Simulation summary

* iPrOH adsorbed on a free monolayer of WS2, intact molecule, surface coverage 0.72 nm^-2: r²SCAN+rVV10 E<sub>def</sub>(surface) 0.00 eV, deformation energy of the adsorbate 0.00 eV, interaction energy (E<sub>int</sub>) of the distorted fragments, adsorbate and surface -0.33 eV, nonlocal dispersion contribution to the adsorption energy -0.23 eV
* O<sub>3</sub> on fluorinated cubic bixbyite Y<sub>2</sub>O<sub>3</sub>(111) at 9.3 F nm⁻², intact molecule, surface coverage 0.52 nm^-2: r²SCAN+rVV10 (remark: the gap nearly closes, so it's sensitive to the cell and method; one of several forms of this termination) E<sub>def</sub>(surface) 0.43 eV, deformation energy of the adsorbate 0.12 eV, interaction energy (E<sub>int</sub>) of the distorted fragments, adsorbate and surface -1.45 eV, nonlocal dispersion contribution to the adsorption energy -0.18 eV, ΔZPE_ads 0.03 eV, highest harmonic wavenumber of the adsorbate 1109 cm-1
* WCl5 adsorbed on Si(111), with one Cl on each top Si atom, coverage 0.87 per nm², intact: r²SCAN+rVV10 E<sub>def</sub>(surface) 0.00 eV, deformation energy of the adsorbate 0.00 eV, interaction energy (E<sub>int</sub>) of the distorted fragments, adsorbate and surface -0.37 eV, nonlocal dispersion contribution to the adsorption energy -0.28 eV, ΔZPE_ads 0.01 eV, highest harmonic wavenumber of the adsorbate 419 cm-1
* SiMe3(NMe2) adsorbed on GaN(10-10), with one OH on each top Ga and one H on each top N, intact molecule, surface coverage 1.01 nm^-2: r²SCAN+rVV10 E<sub>def</sub>(surface) 0.13 eV, deformation energy of the adsorbate 0.03 eV, interaction energy (E<sub>int</sub>) of the distorted fragments, adsorbate and surface -0.96 eV, nonlocal dispersion contribution to the adsorption energy -0.43 eV
* PH3 adsorbed on α-quartz SiO2(10-10) with 7.6 vicinal silanols per nm², coverage 0.76 per nm², intact: r²SCAN+rVV10 E<sub>def</sub>(surface) 0.12 eV, deformation energy of the adsorbate 0.02 eV, interaction energy (E<sub>int</sub>) of the distorted fragments, adsorbate and surface -0.46 eV, nonlocal dispersion contribution to the adsorption energy -0.13 eV, ΔZPE_ads 0.05 eV, highest harmonic wavenumber of the adsorbate 2448 cm-1
* pyridine adsorbed on TiN(111), with a full layer of F in the places of the next N, intact molecule, surface coverage 1.08 nm^-2: r²SCAN+rVV10 (remark: an idealized termination) E<sub>def</sub>(surface) 0.01 eV, deformation energy of the adsorbate 0.00 eV, interaction energy (E<sub>int</sub>) of the distorted fragments, adsorbate and surface -0.46 eV, nonlocal dispersion contribution to the adsorption energy -0.34 eV
* CO on the AlN(10-10) surface, terminated by F on the outermost Al and H on the outermost N, one per atom, intact molecule, surface coverage 1.08 nm^-2: r²SCAN+rVV10 E<sub>def</sub>(surface) 0.01 eV, deformation energy of the adsorbate 0.00 eV, interaction energy (E<sub>int</sub>) of the distorted fragments, adsorbate and surface -0.27 eV, nonlocal dispersion contribution to the adsorption energy -0.10 eV, ΔZPE_ads 0.03 eV, highest harmonic wavenumber of the adsorbate 2218 cm-1
* NH2 adsorbed on Pt(111), with a quarter layer of O in fcc hollows (2×2), coverage 0.94 per nm², intact: r²SCAN+rVV10 E<sub>def</sub>(surface) 0.72 eV, deformation energy of the adsorbate 0.04 eV, interaction energy (E<sub>int</sub>) of the distorted fragments, adsorbate and surface -3.06 eV, nonlocal dispersion contribution to the adsorption energy -0.16 eV, ΔZPE_ads 0.24 eV, highest harmonic wavenumber of the adsorbate 3536 cm-1
* CoCp2 adsorbed on chlorinated monoclinic HfO2(-111), with 2.3 terminal Cl and 6.9 bridging Cl per nm², coverage 0.76 per nm², intact: r²SCAN+rVV10 (remark: the gap nearly closes, so it's sensitive to the cell and method) E<sub>def</sub>(surface) 0.08 eV, deformation energy of the adsorbate 0.05 eV, interaction energy (E<sub>int</sub>) of the distorted fragments, adsorbate and surface -0.83 eV, nonlocal dispersion contribution to the adsorption energy -0.39 eV
* GaMe3 adsorbed on bare anatase TiO2(001), coverage 0.78 per nm², intact: r²SCAN+rVV10 (remark: partly dissociated, with a bond stretched by over 18%; the real surface's reconstruction is left out; the surface is metastable, as it has a lower form; a bond of the surface opens) E<sub>def</sub>(surface) 1.33 eV, deformation energy of the adsorbate 2.38 eV, interaction energy (E<sub>int</sub>) of the distorted fragments, adsorbate and surface -5.49 eV, nonlocal dispersion contribution to the adsorption energy -0.26 eV